Calculated properties

Niobium-site vanadium in Ti2NbZn (P4/mmm, tetragonal) (site fraction 1/8) was studied in HSE06, where its energy of substitution equals 0.26 eV.